{"compound": "Al4Y4O11", "space_group": "#1", "system": "(112)-oriented surface", "method": "r²SCAN", "surface energy per unit area [J/m²]": 1.56}
{"compound": "Nb5Ge3", "space_group": "#140", "system": "(114)-oriented surface", "method": "r²SCAN", "surface energy per unit area [J/m²]": 2.20}
{"compound": "Ta2SrKO6", "space_group": "#123", "system": "(210)-oriented surface", "method": "r2SCAN+rVV10", "surface energy per unit area [J/m²]": 1.52}
{"compound": "Ga2Na2GeS6", "space_group": "#43", "system": "(111)-oriented surface", "method": "r²SCAN", "surface energy per unit area [J/m²]": 0.42}
{"compound": "Ga4Ti3Hf2", "space_group": "#14", "system": "(100)-oriented surface", "method": "r²SCAN", "surface energy per unit area [J/m²]": 1.99}
{"compound": "Ru3Hf3SiAs2", "space_group": "#189", "system": "(20-21)-oriented surface", "method": "r²SCAN", "surface energy per unit area [J/m²]": 1.77}
{"compound": "WMo7F48", "space_group": "Im-3m", "system": "(100) surface", "method": "r2SCAN+rVV10", "surface energy per unit area [J/m²]": 0.03}
{"compound": "tetragonal SiS2", "space_group": "#122", "system": "(110)-oriented surface", "method": "r²SCAN", "surface energy per unit area [J/m²]": 0.67}
{"compound": "RbB3O5", "space_group": "#19", "system": "(100)-oriented surface", "method": "r²SCAN", "surface energy per unit area [J/m²]": 0.27}
{"compound": "α-Hf", "system": "(11-23)-oriented surface", "method": "r²SCAN", "surface energy per unit area [J/m²]": 2.22}
{"compound": "Cr3IrN", "space_group": "Pm-3m", "system": "(100) surface", "method": "r²SCAN", "surface energy per unit area [J/m²]": 2.02}
{"compound": "Fe10OF19", "space_group": "#38", "system": "(010)-oriented surface", "method": "r2SCAN+U", "surface energy per unit area [J/m²]": 0.88}
{"compound": "CuPd4", "space_group": "#139", "system": "(105)-oriented surface", "method": "r²SCAN", "surface energy per unit area [J/m²]": 1.55}
{"compound": "Ta3Mo", "space_group": "Immm", "system": "(114) surface", "method": "r²SCAN", "surface energy per unit area [J/m²]": 3.04}
{"compound": "SnRhMg3", "space_group": "#63", "system": "(111)-oriented surface", "method": "GGA-PBEsol", "surface energy per unit area [J/m²]": 1.06}
{"compound": "SnMgCu2Te4", "space_group": "#82", "system": "(211)-oriented surface", "method": "r²SCAN", "surface energy per unit area [J/m²]": 0.40}